Q: What does rev-vdW-DF2 give for the band of the N-H stretch of weakly hydrogen-bonded NH bonded to Hf and Si (one mode per cell) at the reacting site after the step N-H* + Hf(NMe2)4 → N-Hf(NMe2)3* + HNMe2 on β-phase Si<sub>3</sub>N<sub>4</sub> (0001) surface with areal densities of 6.0 NH<sub>2</sub>/nm² and 6.0 NH/nm² (1.5 nm² cell) (remark: the product may have lower forms)?
A: The d<sub>avg</sub> of the bonds involved in the stretching mode is 1.023 angstrom.

Task: estimate the r²SCAN+rVV10 result for the band of the antisymmetric C-H stretch of CH3 bonded to Si (4 modes per cell) at the reacting site after the step O-H* + SiMe2(NMe2)2 → O-SiMe2(NMe2)* + HNMe2 on α-cristobalite SiO2(101) with 4.9 single silanols per nm² (1.6 nm² cell) (remark: the product may have lower forms).
Answer: d<sub>avg</sub> of the bonds involved in the stretching mode 1.094 angstrom and Cartesian spring constant between the bonded atoms along the internuclear axis 30.1 eV/Å²

Q: What does rev-vdW-DF2 give for the band of the Si-H stretch of SiH bonded to Ge and two Si (one mode per cell) at the reacting site before the step H* + H* → H2(g) (at two bonded surface atoms (Ge-H and Ge-H)) on Si(110) with a chemisorbed hydrogen overlayer (1.3 nm² cell)?
A: The d<sub>avg</sub> of the bonds involved in the stretching mode is 1.507 angstrom.

Task: estimate the rev-vdW-DF2 result for the band of the symmetric N-H stretch of NH2 bonded to two Hf (4 modes per cell) on aminated monoclinic HfO2(001), with 3.8 bridging NH2 and 3.8 bridging OH per nm² (1.1 nm² cell).
Answer: d<sub>avg</sub> of the bonds involved in the stretching mode 1.023 angstrom